Calculated properties

When a 2D sheet of MoZrTi<sub>2</sub>Se<sub>8</sub> in C2/m, #12 (2-layer) is calculated with LDA (remark: doubtful), the work function Φ is 5.59 eV.

We ran r2SCAN+rVV10 on Ga<sub>2</sub>Mn<sub>2</sub>Sc<sub>2</sub>C(100) surface in C2/m, #12 (film thickness 8.7 Å) and found that its work function Φ is 4.12 eV.

We ran LDA on a (001)-cut slab of BiNiSe (about 9 Å thick, with antimony in place of the outermost bismuth) and found that its work function Φ is 4.78 eV.

We ran PBEsol on a (101)-cut slab of Al<sub>4</sub>AuPd (~14 Å slab cut parallel to the {111} planes of the cubic parent structure) and found that its work function Φ is 4.37 eV.

We ran r2SCAN on the (010) surface of Hf2CoAu in P21/m (4.2 Å film) and found that its work function Φ is 4.18 eV.

When a (100)-cut slab of Sn<sub>2</sub>AuPtSr (thickness ≈ 9 Å, indices referred to the ordered cell, Pb substituted for the outermost Sn) is calculated with HSE06, the work function Φ is 3.86 eV.

When NiPt<sub>2</sub>Co(110) surface in P4/mmm, #123 (film thickness 3.8 Å) is calculated with PBEsol, the work function Φ is 5.43 eV.

When GaNi<sub>2</sub>Mg(110) surface in P4/mmm, #123 (film thickness 6.2 Å) is calculated with HISS+SOC, the work function Φ is 4.47 eV.

We ran PBEsol on CuAgCo<sub>2</sub>(100) surface in I4/mmm, #139 (film thickness 8.9 Å) and found that its work function Φ is 4.62 eV.

When AgAuMg<sub>2</sub>(110) surface in Fm-3m, #225 (film thickness 9.2 Å) is calculated with HSEsol, the work function Φ is 4.15 eV.

When the (0001) surface of Ir7Rh2 in P-31m (13.2 Å film) is calculated with r2SCAN, the work function Φ is 5.53 eV.

When a (11-20) film of IrRhNi2Al4 (about 8 Å thick ({110} on the underlying cubic axes)) is calculated with r2SCAN, the work function Φ is 4.93 eV.

When RhMg<sub>2</sub>Si(10-10) surface in P6<sub>3</sub>/mmc, #194 (film thickness 10.8 Å) is calculated with r2SCAN, the work function Φ is 3.66 eV.

When PtV(110) surface in P4/mmm, #123 (film thickness 17.0 Å) is calculated with r2SCAN, the work function Φ is 4.76 eV.

When the (11-20) surface of Sc2BiSe in R3m (7.8 Å film) is calculated with PBEsol, the work function Φ is 3.83 eV.

When Al<sub>2</sub>MoTi(010) surface in Imm2, #44 (film thickness 8.4 Å) is calculated with HSE03, the work function Φ is 4.28 eV.